First-principles data

Formula; Symmetry; Method; Result
Cs₄SrV₂O₈; C2, No. 5; DFT-PBE; "ρ_calc 4.26 g/cm3; energy relative to the most stable decomposition products 2 meV per atom; E_coh per atom 5.03 eV per atom"
Mn3Fe3BP2; P-62m; DFT-PBE; "ρ_calc 6.98 g/cm3; energy relative to the most stable decomposition products 24 meV per atom; E_coh per atom 4.87 eV per atom; electronic density of states at the Fermi level N(EF) 0.63 per eV per atom"
ordered Ba₀.₅Sr₀.₅P₂N₄; Imm2, No. 44; DFT (r2SCAN); "ρ_calc 4.34 g/cm3; E_coh per atom 5.02 eV per atom"
Ba₂CaUO₆; Fm3̄m, No. 225; r²SCAN+U; "ρ_calc 6.54 g/cm3; energy relative to the most stable decomposition products 28 meV per atom"